1. Ag₂CdGeCl₆ [No. 146]: DFT (PBEsol) electron effective mass 0.96 m0
2. BaAl₂H₂ [No. 164]: HSEsol density of states N(E) averaged over approximately EF ± 0.2 eV 0.036 states/eV per atom, polycrystalline shear modulus in the Voigt-Reuss-Hill approximation 41.22 GPa, Hill Young's modulus EH 94.52 GPa, C11 126.3 GPa, C12 22.84 GPa, C13 21.36 GPa
3. W₃Mo₃Pt₂ [No. 115]: r²SCAN+SOC average volume per atom 15 Å³ per atom
4. ErMnIr₄ [No. 216]: BLYP+U (remark: not the ground state) density of states N(E) averaged over approximately EF ± 0.2 eV 2.646 states/eV per atom, electron spin polarization in an energy window around EF -67.81 %, highest spin moment of any atom 4.005 Bohr magnetons